Crystal  Space group  Theory  E_form [eV/atom]  expt.
vacancy-ordered double perovskite cesium hexabromotitanate  -  DFT-r2SCAN  -1.9  formation enthalpy = -1553 kJ/mol
ZrTiPd2Cu2In2  P-4m2  AM05  -0.4  -
AuBiIn  F-43m  rSCAN  -0.1  -
Nb4GaSi  I422  BEEF-vdW  -0.4  -
BeCdHgTe3  Cm  TM  -0.2  -
In3BP3Sb  Amm2  TM  0.0  -
HgSnAsSb  I2_12_12_1  DFT-r2SCAN  0.0  -
Ga2Al2PSb2As  C2  DFT (LDA)  -0.3  -